DFT results

- gas-phase reaction ZrBr(NMe2)3 → ZrBr(NMe2)2 + NMe2: a collision-limit estimate on PBE0-D3(BJ) (remark: not checked against measurements) log10 of the upper limit to the high-pressure-limit rate constant (s⁻¹) at 200 °C -19.9, log10 of the upper limit to the high-pressure-limit rate constant (s⁻¹) at 300 °C -12.9, log10 of the upper limit to the high-pressure-limit rate constant (s⁻¹) at 400 °C -8.0
- the gas-phase reaction GeH3(OEt) → GeH3 + OEt: a collision-limit estimate on ωB97M(2)//PBE0-D3(BJ) (remark: not checked against measurements) log10 of the upper limit to the high-pressure-limit rate constant (s⁻¹) at 200 °C -21.7, log10 of the upper limit to the high-pressure-limit rate constant (s⁻¹) at 300 °C -14.5, log10 of the upper limit to the high-pressure-limit rate constant (s⁻¹) at 400 °C -9.6
- gas-phase reaction Ru(hfac)3 → Ru(hfac)2 + hfac, hfac: hexafluoroacetylacetonato: a collision-limit estimate on PBE0-D3(BJ) (remark: not checked against measurements) log10 of the upper limit to the high-pressure-limit rate constant (s⁻¹) at 200 °C -14.0, log10 of the upper limit to the high-pressure-limit rate constant (s⁻¹) at 300 °C -7.7, log10 of the upper limit to the high-pressure-limit rate constant (s⁻¹) at 400 °C -3.3
- gas-phase reaction LaCl3(thf) → LaCl3 + THF, thf: tetrahydrofuran: a collision-limit estimate on PBE0-D3(BJ) (remark: not checked against measurements) log10 of the upper limit to the high-pressure-limit rate constant (s⁻¹) at 200 °C 4.8, log10 of the upper limit to the high-pressure-limit rate constant (s⁻¹) at 300 °C 7.2, log10 of the upper limit to the high-pressure-limit rate constant (s⁻¹) at 400 °C 8.8
- gas-phase reaction Ti(NMe2)3(OAc) → Ti(NMe2)3 + OAc: a collision-limit estimate on ωB97M-V//PBE0-D3(BJ) (remark: not checked against measurements) log10 of the upper limit to the high-pressure-limit rate constant (s⁻¹) at 200 °C -32.5, log10 of the upper limit to the high-pressure-limit rate constant (s⁻¹) at 300 °C -23.3, log10 of the upper limit to the high-pressure-limit rate constant (s⁻¹) at 400 °C -16.9
- the gas-phase reaction Nb(O)Me3 → Nb(O)Me2 + Me: a collision-limit estimate on CCSD(T)//PBE0-D3(BJ) (remark: not checked against measurements; a structure keeps a stray imaginary mode) log10 of the upper limit to the high-pressure-limit rate constant (s⁻¹) at 200 °C -15.5, log10 of the upper limit to the high-pressure-limit rate constant (s⁻¹) at 300 °C -9.7, log10 of the upper limit to the high-pressure-limit rate constant (s⁻¹) at 400 °C -5.5
- gas-phase reaction Rh(iPr-amd)(C2H4)2 → Rh(iPr-amd)(C2H4) + C2H4, iPr-amd: N,N'-diisopropylacetamidinato: a collision-limit estimate on PBE0-D3(BJ) (remark: not checked against measurements) log10 of the upper limit to the high-pressure-limit rate constant (s⁻¹) at 200 °C 2.8, log10 of the upper limit to the high-pressure-limit rate constant (s⁻¹) at 300 °C 5.7, log10 of the upper limit to the high-pressure-limit rate constant (s⁻¹) at 400 °C 7.6
- gas-phase reaction SiMe3(StBu) → SiMe3 + StBu: a collision-limit estimate on CCSD(T)//PBE0-D3(BJ) (remark: not checked against measurements) log10 of the upper limit to the high-pressure-limit rate constant (s⁻¹) at 200 °C -21.6, log10 of the upper limit to the high-pressure-limit rate constant (s⁻¹) at 300 °C -14.4, log10 of the upper limit to the high-pressure-limit rate constant (s⁻¹) at 400 °C -9.4
- gas-phase reaction BCl(OiPr)2 → BCl(OiPr) + OiPr: a collision-limit estimate on PBE0-D3(BJ) (remark: not checked against measurements) log10 of the upper limit to the high-pressure-limit rate constant (s⁻¹) at 200 °C -39.4, log10 of the upper limit to the high-pressure-limit rate constant (s⁻¹) at 300 °C -28.9, log10 of the upper limit to the high-pressure-limit rate constant (s⁻¹) at 400 °C -21.5
- gas-phase reaction AlMe2(Me-amd) → AlMe2 + Me-amd, Me-amd: N,N'-dimethylacetamidinato: a collision-limit estimate on PBE0-D3(BJ) (remark: not checked against measurements) log10 of the upper limit to the high-pressure-limit rate constant (s⁻¹) at 200 °C -33.2, log10 of the upper limit to the high-pressure-limit rate constant (s⁻¹) at 300 °C -24.0, log10 of the upper limit to the high-pressure-limit rate constant (s⁻¹) at 400 °C -17.5
- the gas-phase reaction BCl2(NEt2) → BCl2 + NEt2: a collision-limit estimate on r2SCAN-D4//PBE0-D3(BJ) (remark: not checked against measurements) log10 of the upper limit to the high-pressure-limit rate constant (s⁻¹) at 200 °C -32.8, log10 of the upper limit to the high-pressure-limit rate constant (s⁻¹) at 300 °C -23.6, log10 of the upper limit to the high-pressure-limit rate constant (s⁻¹) at 400 °C -17.1
- gas-phase reaction [SnEt2]2 → 2 SnEt2: a collision-limit estimate on ωB97M(2)//PBE0-D3(BJ) (remark: not checked against measurements) log10 of the upper limit to the high-pressure-limit rate constant (s⁻¹) at 200 °C 4.4, log10 of the upper limit to the high-pressure-limit rate constant (s⁻¹) at 300 °C 6.9, log10 of the upper limit to the high-pressure-limit rate constant (s⁻¹) at 400 °C 8.7